rhombohedral Zr6ON3 (R3) | HSE06 (remark: doubtful: it includes the strain energy of another functional's geometry) | Zr3O2–Zr3N2 mixing energy (R-3c endmembers as reference) -15.42 meV/atom
rhombohedral Zr6O3N (R3) | HSE06 (remark: doubtful: it includes the strain energy of another functional's geometry) | Zr3O2–Zr3N2 mixing energy (R-3c endmembers as reference) -12.91 meV/atom